DFT results

## Si (Fd-3m), Ta on Si's site at the 90° Shockley partial, Burgers vector 1/6⟨112⟩, line along ⟨110⟩, glide plane (111), core structure: glide set, with the double-period reconstruction, one defect per 15.4 Å of line
dielectric-dependent r2SCAN hybrid on r2SCAN geometries results
remark: the same calculation in r2SCAN missed its lab check
binding energy to the dislocation in charge state 0 (positive = attractive): 1.36 eV